DFT results

- Sr2CoB2O6 (C2/m): WC maximum site-projected spin moment 2.545 μB
- NbWMoSe6 (Cm), at 1 GPa: HSE06+D3(BJ) average DOS within approximately ±0.2 eV of the Fermi level 0.307 states/eV per atom
- Ti2FeCu9 (P4/mmm), on the lattice of Ti2FeNi9: hybrid DFT (HSE06) (remark: doubtful) magnetization M 0.57 μ_B/atom
- Mo2RuCo (P4/mmm): DFT (PBEsol) elastic tensor component C13 230.4 GPa, elastic tensor component C33 429.9 GPa, elastic tensor component C44 171.7 GPa, Poisson's ratio (Hill) 0.313, polycrystalline longitudinal sound velocity 6.515 km/s, transverse wave speed cT in a polycrystalline solid 3.402 km/s
- InScAl2N4 (I-4m2): hybrid DFT (HSE06) E_form -1.00 eV/atom
- C7H3F2N (P21/m): rVV10 (remark: doubtful) hole effective mass (harmonic mean over directions) 3.041 m_e
- InZr4SnN4 (Cm): DFT (r2SCAN) ρ 6.745 g/cm^3, average nearest-neighbor distance ⟨dNN⟩ 2.241 Å, lattice parameter a 15.89 Å, length of lattice vector b 3.289 Å, lattice parameter c 6.264 Å, conventional unit cell angle β 100.1 degrees
- CdSc4Ir2 (R-3m): DFT (r2SCAN) bulk modulus 115 GPa
- Mg2Y3 (P4/mmm): DFT-LDA average DOS within approximately ±0.2 eV of the Fermi level 1.245 states/eV per atom
- Ta4MoSe10 (Cm): DFT (r2SCAN) calculated energy band gap 0.00 eV
- Zn6SnSSe6 (R3m): DFT (r2SCAN) E_form -0.58 eV/atom
- PbCdTe2 (P3m1): rSCAN calculated direct band gap 1.597 eV
- Ru2PdSi2 (P4/mbm): RPA@r2SCAN E_form -0.44 eV/atom
- Mn3Ir4Ga (Pmmm): DFT (PBEsol) (remark: doubtful) bulk modulus 256 GPa
- MnCo3 (P63/mmc), -2% biaxial strain in the (0001) plane: MACE-MPA-0 (machine-learned potential) mean atomic volume 10.7 Å3/atom
- LaMoO4 (C2/c): MACE-MPA-0 (machine-learned potential) arithmetic mean of the Voigt and Reuss shear moduli 39.16 GPa, VRH-averaged elastic modulus E 105.5 GPa, Poisson's ratio (Hill) 0.347, polycrystalline longitudinal sound velocity 5.363 km/s, transverse wave speed cT in a polycrystalline solid 2.593 km/s, Debye temperature from elastic constants 358.3 K
- Ti2Se (P63/mmc), on the lattice of Hf2Se: DFT (PBEsol) average DOS within approximately ±0.2 eV of the Fermi level 0.822 states/eV per atom, arithmetic mean of the Voigt and Reuss shear moduli 48.59 GPa, VRH-averaged elastic modulus E 110.6 GPa, elastic tensor component C11 105.0 GPa, elastic tensor component C12 18.71 GPa, elastic tensor component C13 17.36 GPa
- La2CrAlO6 (P4/mmm): DFT (PBEsol) (remark: not the ground state; without LO-TO splitting) highest-frequency Γ mode without LO–TO splitting 764 cm^-1
- Fe4Pt (I4/m): DFT (PBEsol) mean atomic volume 12.1 Å3/atom
- C12H14Cl2N2O8 (P-1), at 3 GPa: r2SCAN+D3(BJ) calculated energy band gap 3.71 eV
- TaV2Rh3Ni6 (C2/m), +4.5% biaxial strain in the (100) plane: MACE-MPA-0 (machine-learned potential) mean atomic volume 13.4 Å3/atom
- BaSr2Ti3O9 (P4/mmm): hybrid DFT (HSE06) calculated energy band gap 3.27 eV
- NaBaVF6 (P312), -0.5% biaxial strain in the (0001) plane: DFT (PBEsol) maximum site-projected spin moment 1.797 μB, strain energy Es 0.378 meV per atom, mean in-plane normal stress in the tension-positive convention -0.318 GPa
- ZrW2Se4Te2 (P3m1): rVV10 mean atomic volume 24.3 Å3/atom
- Sb2SeS2, two-dimensional structure, -1.5% biaxial strain in its plane: MACE-MPA-0 (machine-learned potential) strain energy Es 1.758 meV per atom, average in-plane stress σ2D (+ tensile, − compressive) -0.444 N/m
- RhAgP2O8 (C2/m), +3% biaxial strain in the (001) plane, other dimensions held: DFT (r2SCAN) calculated energy band gap 0.00 eV
- Zn2In2N2SO (Pm): MS1 (remark: doubtful: the gap is so narrow that the bands may be crossed or inverted) calculated energy band gap 0.12 eV
- Pb3CdSe4 (P4/mmm), -1.5% uniaxial strain along [110]: DFT (r2SCAN) mean atomic volume 27.7 Å3/atom
- ZrNbSn2Te8 (Pm): rev-vdW-DF2 E_form -0.35 eV/atom
- Fe3Se4 (P63/m): PBEsol+DMFT largest long-lived d-shell local moment in the paramagnetic state 1.141 μB, largest instantaneous d-electron local moment 2.036 μB, m*/m_band 2.526
- NiPt2Al4 (C2/m): SevenNet-0 (machine-learned potential) arithmetic mean of the Voigt and Reuss shear moduli 28.00 GPa, VRH-averaged elastic modulus E 77.96 GPa, Poisson's ratio (Hill) 0.392, polycrystalline longitudinal sound velocity 4.281 km/s, transverse wave speed cT in a polycrystalline solid 1.802 km/s, Debye temperature from elastic constants 244.3 K
- GaAl4PAs4 (R3m), +1.12% shear strain between [1-100] and [11-20]: DFT (PBEsol) (remark: doubtful) CBM effective mass 0.33 m_e